According to PET-OMAD-S (machine-learned potential), Au₂In₃Ag (R3m) has a frequency of the lowest Γ-point optical mode (negative values denote imaginary frequencies) of 26.88 cm⁻¹.
According to DFT-PBE, ErAuAl (F-43m) has a frequency of the lowest Γ-point optical mode (negative values denote imaginary frequencies) of 105.7 cm⁻¹.